Calculated properties

WC predicts that Si₃C (space group #44) (remark: doubtful: it includes the strain energy of another functional's geometry) has an energy of mixing from Si and C in the P63/mmc structure of 130.0 meV/atom.